Simulation summary

Q: What does r2SCAN+rVV10 give for a surface Al atom (bonded to 6 Ni and 4 Al, and to Ga of the adsorbate; 0.1 Å above the adsorbate-free surface's top heavy atom) beside intact adsorbed GaEt3 on bare (110) face of NiAl (at a coverage of 1.08/nm²) (remark: at best metastable, as a reacted form is lower)?
A: The length of the shortest aluminum–nickel bond is 2.50 angstrom, the max. Al-Ni bond distance is 2.62 angstrom, the minimum Al–Al bond length is 2.85 angstrom, the length of the longest aluminum–aluminum bond is 3.01 angstrom and the surface–adsorbate Al–Ga bond length is 2.71 angstrom.

Task: estimate the r2SCAN result for TiSi2 (space group Fddd) (C54 structure, axes b < a < c, in shear on (001) along [100], other stresses relaxed).
Answer: min. phonon freq. (21% shear strain, small-supercell q-points, excl. Γ acoustic modes, imaginary if < 0) 3.87 THz

Q: What does r2SCAN+rVV10 give for P21/c ZrO2 co-doped with 12.5% Gd and 6.25% Si on the cation sublattice, charge-compensated by vacancies on 3.12% of O sites (fully relaxed Zr26Gd4Si2O62 supercell, one special quasi-random structure) (remark: not checked against measurements; the polar phase is strongly distorted)?
A: The relative energy (polar Pca2_1 phase = 0) is 10.0 meV per formula unit.

Task: estimate the CCSD(T)//ωB97X-D3(BJ) result for the gas-phase silylation ScCl3 + SiH2Cl2 → Sc(SiHCl2)Cl2 + HCl (remark: not checked against measurements).
Answer: molar reaction enthalpy ΔrH at T = 298 K 152.1 kJ/mol

Q: What does B3LYP-D4/C-PCM give for the first transition state in the aqueous cleavage of the Si-O bond of SiF2-O in the ring SiF2O(SiH2O)2 (a cluster model of strained SiO2) by F⁻ (3 further explicit waters, etchant at 1 mol/L, associative path; at this point: Si-F forms)?
A: The Si–O(leaving group) distance is 1.624 angstrom, the magnitude of the unstable-mode frequency is 112 cm⁻¹, the incipient Si–F bond length is 2.321 angstrom and the angle between the incoming and leaving groups at the reaction center is 80 °.

Task: estimate the r2SCAN-D4//ωB97X-D3(BJ) result for the gas-phase dissociative ionization e⁻ + Cu(acac)(NH3) → Cu(acac)⁺ + NH3 + 2 e⁻ (acac: acetylacetonato) (remark: not checked against measurements; the double hybrid and the other functionals disagree).
Answer: Eth (thermochemical, 0 K) 8.57 eV

Task: estimate the r2SCAN result for an unsupported (111) film with a thickness of 0.78 nm, made of AlRu (space group #221) (thickness 9 atomic layers, two Al-terminated surfaces, plus an ordered top-side H adlayer, areal density 6.5 at./nm², T = 300 K, I ∥ [10-1], resolved by atomic-sphere weights).
Answer: layer-resolved ballistic conductance fraction (layer 6 from the top, Ru plane) 13.4 %, layer-resolved ballistic conductance fraction (layer 7 from the top, Al plane) 1.1 %, layer-resolved ballistic conductance fraction (layer 8 from the top, Ru plane) 33.5 % and layer-resolved ballistic conductance fraction (layer 9 from the top, Al plane) 2.9 %

Q: What does transition-state theory with Eckart tunneling on r2SCAN-D4//ωB97X-D3(BJ) give for the homogeneous gas reaction in which BCl3 and SiH3N(CH3)2 swap ligands to yield BCl2N(CH3)2 and SiH3Cl (remark: not checked against measurements; overstated, as the saddle lies below the reactants)?
A: The log10 k at 100 °C (high-pressure limit, k in cm³ molecule⁻¹ s⁻¹) is -13.1, the log10 k at 200 °C (high-pressure limit, k in cm³ molecule⁻¹ s⁻¹) is -13.6, the log10 k at 300 °C (high-pressure limit, k in cm³ molecule⁻¹ s⁻¹) is -13.9 and the log10 k at 400 °C (high-pressure limit, k in cm³ molecule⁻¹ s⁻¹) is -14.1.

Task: estimate the RPBE on r2SCAN geometries result for substitutional Na on the Ti site in amorphous TiSi (mean of the per-site values) (remark: not checked against measurements; a learned potential made the glass; only 2 sites gave a value; sites were chosen for an easy hop of the host's atom).
Answer: Em (hop into adjacent Ti vacancy) 0.35 eV

Task: estimate the PBEsol on HSE06 geometries result for a Sb_Hf center in ZrHfO4 (space group #7) (polar orthorhombic phase, Hf and Zr in alternate (001) planes, charge -2, spin 1/2, about C1 symmetry, nucleus: Zr with 7 O at 2.13 to 2.35 Å, with the most spin) (remark: hardly checked against measurements for such a metal; this charge is never the stable one; a lower, rearranged state exists; the orbital term is left out, and may be large; the isotropic part lacks core polarization).
Answer: axial hyperfine parameter b of ⁹¹Zr (defined by A∥ = a + 2b) -7.99 MHz

Task: estimate the RPBE result for a single Cu adatom at a close-packed step on vicinal Ag(100) (remark: the same calculation in r2SCAN+rVV10 missed its lab check on barriers).
Answer: Ea for hopping on the upper terrace 0.525 eV, diffusion barrier for hopping along the lower step edge 0.341 eV, interlayer hopping barrier Ea, upper step edge → lower terrace 0.601 eV, EES (hopping), descent saddle relative to terrace saddle 0.112 eV, step-descent barrier by exchange, from the upper step edge 0.284 eV and Ehrlich–Schwöbel barrier via atomic exchange (saddle-point energy at the step minus that on the terrace) -0.204 eV

Q: What does optB88-vdW//rev-vdW-DF2 give for the decomposition of surface-bound Al(N(CH3)3) to an adsorbed aluminum atom and adsorbed N(CH3)3 on the molybdenum (110) surface (remark: this method puts whole depositions too far uphill)?
A: The reaction energy with each species adsorbed separately is 0.24 eV.

Q: What does LAK on r2SCAN geometries give for an O atom (neighbours Ga at 1.83 Å (which has 3 O), Ga at 1.88 Å (5 O), Ga at 1.98 Å (5 O); 2.91 Å from the defect) at an O vacancy (charge +1; the missing O was bonded to 3 Ga; nearest metals Ga at 1.9 Å, Ga at 2.3 Å, Ga at 2.5 Å, Ga at 2.7 Å and Ga at 2.9 Å) in glassy Ga2O3 (remark: a learned potential made the glass; the structure isn't a minimum in HSE06; this form is never the stable one in HSE06)?
A: The s-orbital spin population in the atom's PAW sphere is 0.005 electrons and the on-site p spin magnetisation within the PAW radius is 0.064 electrons.

Q: What does ωB97X-D3(BJ) give for gaseous TaCl4(NHtBu)⁻ (doublet, anion of: (tert-butylamido)tetrachlorotantalum)?
A: The net atomic charge of tantalum in the Hirshfeld scheme is 0.46 e, the lowest Cl Hirshfeld atomic charge is -0.35 e, the most positive chlorine Hirshfeld atomic charge is -0.27 e, the Hirshfeld charge on the tert-butylamido ligand is -0.26 e, the Hirshfeld spin density on Ta is 0.79 and the minimum Cl atomic spin population (Hirshfeld) is 0.01.

Q: What does LAK on r2SCAN geometries give for a Zn atom (with a share of the trapped electrons; neighbours O at 1.96, 2.06 and 2.07 Å; nearest metal In at 2.62 Å; 2.63 Å from the defect) at interstitial H (charge -1; as a hydroxyl; nearest metals Zn at 2.3 Å, Zn at 2.6 Å, Zn at 2.6 Å, Zn at 2.6 Å and Zn at 2.7 Å) in amorphous In-Zn-O with In:Zn = 1:2 (remark: such values missed their lab check; a learned potential made the glass; it may ionize in a larger cell; metals trap two of the electrons, and in HSE06 such forms are almost never as stable as charge +1)?
A: The QCC C_Q for Zn-67 is 23.5 MHz and the η (EFG) is 0.55.

Task: estimate the PBEsol result for wurtzite AlN with Sr on 8.33% of the cation sites and Zr on 8.33% of the cation sites (stress-free, one quasi-random Al40Sr4Zr4N48 cell).
Answer: longitudinal sound velocity v33^D 8.88 km s⁻¹